HISS gives Mo on Ga's site in beta-Ga2O3 [C2/m] (on the Ga site with 6 O neighbours at a mean 2.00 Å, net spin 2 μB at charge +1 and 3 μB at charge 0) (remark: such values missed their lab check) a vertical emission energy for radiative electron capture at charge state +1 of 0.72 eV and a vertical optical ionization energy, electron to the conduction band, initial charge state 0 of 2.88 eV.
r2SCAN gives the W_i defect in corundum (aluminum(III) oxide) (spin state with total moment 0 μB for defect charge +6 and 1 μB for defect charge +5, metastable form of the defect at charge +5) (remark: the same atoms are lower as another defect; one charge is never the lowest (negative U); an unsure charge correction; one charge would lose its carrier to a band; such energies were too low in their lab check) a vertical emission energy for radiative electron capture at charge state +6 of 6.49 eV and a vertical excitation energy from the VBM to the defect level, initial charge state +6 of 0.66 eV.
DD-r²SCAN gives Ba on Zr's site in monoclinic ZrO2 [P21/c] (net spin 0 μB at charge 0 and 1 μB at charge -1) (remark: one charge is never the lowest (negative U); such values missed their lab check) a vertical emission energy for radiative electron capture at charge state 0 of 0.13 eV.
HISS predicts that the Co_La defect in A-type lanthanum sesquioxide (total magnetic moment 2 μB for q = -2 and 1 μB for q = -3) (remark: it has rearranged away from the named sites; a lower electronic state was found; the host also self-traps holes; such values missed their lab check) has a vertical emission energy for radiative hole capture at charge state -3 of 4.47 eV.
DD-r²SCAN gives the V_C–B_C center in diamond (carbon) (total magnetic moment 1 μB for q = -2 and 0 μB for q = -3) (remark: the pair isn't bound at some charges; an unsure charge correction; such values missed their lab check) a vertical emission energy for radiative electron capture at charge state -2 of 0.11 eV, a vertical optical ionization energy, electron to the conduction band, initial charge state -3 of 0.49 eV, a vertical emission energy for radiative hole capture at charge state -3 of 5.09 eV and a vertical excitation energy from the VBM to the defect level, initial charge state -2 of 5.48 eV.
r2SCAN predicts that P on C's site next to interstitial C in 4H-SiC [P63mc] (on the hexagonal site of C, net spin 0 μB at charge +3 and 1 μB at charge +2, in a metastable form at charge +2) (remark: it has rearranged away from the named sites; the pair isn't bound at some charges; such energies were too low in their lab check) has a vertical emission energy for radiative electron capture at charge state +3 of 0.80 eV, a vertical optical ionization energy, electron to the conduction band, initial charge state +2 of 2.18 eV, a vertical emission energy for radiative hole capture at charge state +2 of 0.43 eV and a vertical excitation energy from the VBM to the defect level, initial charge state +3 of 1.80 eV.
DD-r²SCAN gives Au on Hf's site in HfZrO4 [Pc] (net spin 1 μB at charge -2 and 0 μB at charge -3) (remark: it has rearranged away from the named sites; the host also self-traps holes; such values missed their lab check) a vertical emission energy for radiative hole capture at charge state -3 of 1.95 eV and a vertical excitation energy from the VBM to the defect level, initial charge state -2 of 5.18 eV.
HISS predicts that the V_Ga–Al_Ga center in wurtzite gallium mononitride (total magnetic moment 3 μB for q = 0 and 2 μB for q = -1) (remark: the spin is unsure; such values missed their lab check) has a vertical emission energy for radiative electron capture at charge state 0 of 1.52 eV, a vertical optical ionization energy, electron to the conduction band, initial charge state -1 of 2.93 eV, a vertical emission energy for radiative hole capture at charge state -1 of 1.13 eV and a vertical excitation energy from the VBM to the defect level, initial charge state 0 of 2.54 eV.